Calculated properties

r2SCAN predicts that the 99Ru Mössbauer spectrum of Ta2Ru3Ge (space group P4/mmm) has a site-averaged isomer shift δ_IS (rel. to Ru metal) of -0.21 mm/s.